{"compound": "MoF6 adsorbed on bare bixbyite-structured In2O3(111)", "system": "coverage 0.56 per nm², reacted: split into MoOF5 (with O from the surface, on In) and F (on In), 1 Mo-F bond opened", "method": "ωB97M-V//r2SCAN+rVV10", "remark": "not checked against measurements; other products may be lower", "reactive adsorption energy from the gas (negative if exothermic) [eV]": -4.26}